Computed values

r2SCAN run on Co5Al4Si (space group P4/mmm) finished: density = 6.44 g/cm³, energy above competing phases = 15 meV/atom, cohesive energy = 4.78 eV/atom, states at Fermi level = 0.31 per eV per atom
r2SCAN run on Ga2Ge3N4 (space group P1) finished: density = 5.92 g/cm³, energy above competing phases = 306 meV/atom, cohesive energy = 4.10 eV/atom
r2SCAN run on Al2NiCa (space group Cmcm) finished: density = 3.40 g/cm³, energy above competing phases = -18 meV/atom, cohesive energy = 3.98 eV/atom, states at Fermi level = 0.45 per eV per atom
r2SCAN run on Mn4Cu2AlGe (space group I4mm) finished: density = 6.90 g/cm³, energy above competing phases = 67 meV/atom, cohesive energy = 3.65 eV/atom, states at Fermi level = 0.43 per eV per atom